Simulation summary

HSE06@PBE run on cristobalite-type boron phosphate, +1% axial strain in the [100] direction finished: calculated minimum direct energy gap = 9.714 eV